Computed values

La2AgAu4Al3 (P-4m2)
functional: DFT-r2SCAN
nearest neighbours (Au–Al): 2.49 Å
nearest neighbours (Ag–Au): 2.70 Å
nearest neighbours (La–Au): 3.38 Å